First-principles data

With r2SCAN meta-GGA, we obtain for D023 TiAl3 a formation energy per atom of -0.44 eV per atom. Experiment gives TiAl3 (γ, I4/mmm) a formation enthalpy of -142.3 kJ/mol.
Calculations on LiAgF4 (space group C2/m, No. 12) with HSE06 hybrid DFT yield a formation energy per atom of -1.72 eV per atom.
With r2SCAN meta-GGA, we obtain for K2NaCrF6 (space group Fm-3m) a formation energy per atom of -3.17 eV per atom.
With r2SCAN meta-GGA, we obtain for NiPdSi (space group P4/nmm, No. 129) (spin-unpolarized) a formation energy per atom of -0.65 eV per atom.
With r2SCAN meta-GGA, we obtain for Rb3La2Ir2O12 (space group P-4m2, No. 115) a formation energy per atom of -1.70 eV per atom.
With r2SCAN+U, we obtain for KCoCl3 (space group Pm-3m, No. 221) a formation energy per atom of -1.52 eV per atom.
With r2SCAN+rVV10, we obtain for B1 RbH a formation energy per atom of -0.28 eV per atom. Measurements on it find a formation enthalpy of -52.3 kJ/mol (single crystal, 298 K).
With r2SCAN meta-GGA, we obtain for Eu2(SO4)F2 (space group C2, No. 5) a formation energy per atom of -2.87 eV per atom.